| Crystal | Symmetry | Theory | Result |
|---|---|---|---|
| CoGeS | P2₁/c | r2SCAN meta-GGA | S 3p PDOS per atom integrated over occupied states 4.4; occupied S 3p band centre relative to the VBM -4.87 eV |
| KPb2P5O15 | Pc | r2SCAN meta-GGA | P 3p PDOS per atom integrated over occupied states 1.1; occupied P 3p band centre relative to the VBM -5.92 eV; O 2p PDOS per atom integrated over occupied states 5.0; occupied O 2p band centre relative to the VBM -3.14 eV |
| Mn₅S₆ | P-31c | r2SCAN meta-GGA | Mn 3d PDOS per atom integrated over occupied states 5.3; DOS-weighted average of E − EF over occupied Mn 3d states -3.37 eV; S 3p PDOS per atom integrated over occupied states 4.9; DOS-weighted average of E − EF over occupied S 3p states -3.66 eV |
| Fr₂O₃Pb₂ | I2₁3 | r2SCAN+rVV10 | Pb 6s PDOS per atom integrated over occupied states 1.6; occupied Pb 6s band centre relative to the VBM -6.51 eV; Pb 6p PDOS per atom integrated over occupied states 1.4; occupied Pb 6p band centre relative to the VBM -2.72 eV; O 2p PDOS per atom integrated over occupied states 5.1; occupied O 2p band centre relative to the VBM -1.89 eV |
| Nd₄O₂₂Si₄V₅ | P-1 | r2SCAN+U | O 2p PDOS per atom integrated over occupied states 5.0; occupied O 2p band centre relative to the VBM -4.89 eV |
| BLa₆N₃O₆ | Cmcm | r2SCAN meta-GGA | O 2p PDOS per atom integrated over occupied states 4.8; occupied O 2p band centre relative to the VBM -2.53 eV; N 2p PDOS per atom integrated over occupied states 4.0; occupied N 2p band centre relative to the VBM -1.94 eV |
| GeNaO₅Sb | C2/c | r2SCAN meta-GGA | Ge 4s PDOS per atom integrated over occupied states 0.5; occupied Ge 4s band centre relative to the VBM -7.19 eV; Ge 4p PDOS per atom integrated over occupied states 1.0; occupied Ge 4p band centre relative to the VBM -3.98 eV; Sb 5s PDOS per atom integrated over occupied states 0.7; occupied Sb 5s band centre relative to the VBM -8.23 eV |
| K₃SbSc₂Te₆ | C2/m | r2SCAN+rVV10 | Sb 5p PDOS per atom integrated over occupied states 2.6; Te 5s PDOS per atom integrated over occupied states 1.8; occupied Te 5s band centre relative to the VBM -10.40 eV; Te 5p PDOS per atom integrated over occupied states 4.8; occupied Te 5p band centre relative to the VBM -1.86 eV |
| Ba₂InIr₂ | C2/c | r2SCAN meta-GGA | Ba 5p PDOS per atom integrated over occupied states 5.9; DOS-weighted average of E − EF over occupied Ba 5p states -13.47 eV; Ir 5d PDOS per atom integrated over occupied states 8.4; DOS-weighted average of E − EF over occupied Ir 5d states -2.01 eV; In 5s PDOS per atom integrated over occupied states 1.5; DOS-weighted average of E − EF over occupied In 5s states -5.60 eV |
| C₁₅H₁₀BrClO₃ | P-1 | r2SCAN+rVV10 | C 2p PDOS per atom integrated over occupied states 2.7; occupied C 2p band centre relative to the VBM -4.64 eV; H 1s PDOS per atom integrated over occupied states 0.7; occupied H 1s band centre relative to the VBM -5.42 eV; O 2p PDOS per atom integrated over occupied states 4.5; occupied O 2p band centre relative to the VBM -3.38 eV |
| AsCEu₂O₇ | P-1 | r2SCAN meta-GGA | Eu 5d PDOS per atom integrated over occupied states 0.9; DOS-weighted average of E − EF over occupied Eu 5d states -5.42 eV; Eu 4f PDOS per atom integrated over occupied states 6.5; DOS-weighted average of E − EF over occupied Eu 4f states -0.71 eV; C 2p PDOS per atom integrated over occupied states 1.4; DOS-weighted average of E − EF over occupied C 2p states -7.65 eV |
| As₂InO₈Tl₃ | C2/m | r2SCAN meta-GGA | Tl 6s PDOS per atom integrated over occupied states 1.8; occupied Tl 6s band centre relative to the VBM -2.99 eV; Tl 6p PDOS per atom integrated over occupied states 0.6; occupied Tl 6p band centre relative to the VBM -3.17 eV; In 5s PDOS per atom integrated over occupied states 0.5; occupied In 5s band centre relative to the VBM -6.08 eV |
| Cu₃Pd₂Y₂ | C2/m | r2SCAN meta-GGA | Y 4d PDOS per atom integrated over occupied states 2.1; DOS-weighted average of E − EF over occupied Y 4d states -2.64 eV; Pd 4d PDOS per atom integrated over occupied states 9.4; DOS-weighted average of E − EF over occupied Pd 4d states -3.50 eV; Cu 3d PDOS per atom integrated over occupied states 9.7; DOS-weighted average of E − EF over occupied Cu 3d states -2.96 eV |
| Ag₂IrLa₄ | C2/m | r2SCAN meta-GGA | La 5d PDOS per atom integrated over occupied states 2.1; DOS-weighted average of E − EF over occupied La 5d states -1.79 eV; La 4f PDOS per atom integrated over occupied states 0.2; DOS-weighted average of E − EF over occupied La 4f states -1.98 eV; Ir 5d PDOS per atom integrated over occupied states 7.9; DOS-weighted average of E − EF over occupied Ir 5d states -2.98 eV |
| Ba₂BrHO | Cmme | r2SCAN+rVV10 | Br 4p PDOS per atom integrated over occupied states 5.8; occupied Br 4p band centre relative to the VBM -2.50 eV |
| B₆Ba₇MnO₁₈ | R-3 | r2SCAN+U | O 2p PDOS per atom integrated over occupied states 5.1; occupied O 2p band centre relative to the VBM -2.34 eV |